Simulation summary

r2SCAN+D3(BJ) gives KNaZr2O6 (Cm) (remark: doubtful: the cell and its end members may not have kept one structure) a ΔH_mix relative to KZrO3 (C2/m) and NaZrO3 (C2/m) of 7.885 meV per atom.